Computed values

Task: estimate the r2SCAN result for trigonal Y2MgZn6 (No. 164).
Answer: ΔH_f -0.29 eV per atom

Q: What does r2SCAN give for trigonal BaSc2S3 (No. 164)?
A: The imaginary part of the dielectric constant due to interband transitions at 3 eV is 0.68 and the imaginary part of the dielectric constant due to interband transitions at 5 eV is 6.3.